Compound; Symmetry; Functional; La 5d orbital occupancy per atom; Band center ε_5d − EF of occupied La states [eV]; La 4f orbital occupancy per atom; Band center ε_4f − EF of occupied La states [eV]; O 2p orbital occupancy per atom; Band center ε_2p − EF of occupied O states [eV]
La4O2Se3; C2/m; r²SCAN; 1.6; -3.98; 0.2; -3.61; 4.7; -5.42